DFT results

N1 Ti2 Zn1 in P63/mmc, #194 was studied in DFT (r2SCAN), where its electrons per atom (filled shells, Ti 3d) equals 2.8, its band centre from the Fermi level (filled shells, Ti 3d) equals -2.32 eV, its electrons per atom (filled shells, Zn 3d) equals 9.9, its band centre from the Fermi level (filled shells, Zn 3d) equals -6.92 eV, its electrons per atom (filled shells, N 2p) equals 4.1 and its band centre from the Fermi level (filled shells, N 2p) equals -5.56 eV.
Within DFT (r2SCAN), C1 Fe1 Ru2 Zr1 in P4/mmm, #123 is found to have an electrons per atom (filled shells, Zr 4d) of 2.8, a band centre from the Fermi level (filled shells, Zr 4d) of -2.90 eV, an electrons per atom (filled shells, Fe 3d) of 6.7, a band centre from the Fermi level (filled shells, Fe 3d) of -2.34 eV, an electrons per atom (filled shells, Ru 4d) of 7.1 and a band centre from the Fermi level (filled shells, Ru 4d) of -2.87 eV.
CaMnF6 in C2/m was studied in r²SCAN+U, where its electrons per atom (filled shells, Mn 3d) equals 4.5, its band centre from the valence band top (filled shells, Mn 3d) equals -3.24 eV, its electrons per atom (filled shells, F 2p) equals 5.6 and its band centre from the valence band top (filled shells, F 2p) equals -1.66 eV.
BaMn6O12 in C2/m was studied in r²SCAN+U, where its electrons per atom (filled shells, Ba 5p) equals 5.9, its band centre from the valence band top (filled shells, Ba 5p) equals -12.20 eV, its electrons per atom (filled shells, Mn 3d) equals 4.8, its band centre from the valence band top (filled shells, Mn 3d) equals -4.67 eV, its electrons per atom (filled shells, O 2p) equals 5.0 and its band centre from the valence band top (filled shells, O 2p) equals -4.05 eV.